## LaZnSi in I41md
HISS results
C33: 192.8 GPa
C44: 69.12 GPa
Poisson's ratio (Voigt–Reuss–Hill average): 0.183
polycrystalline longitudinal elastic wave velocity v_l: 5.470 km s⁻¹
speed of sound (shear waves, polycrystal): 3.408 km s⁻¹
Debye temperature (elastic): 396.1 K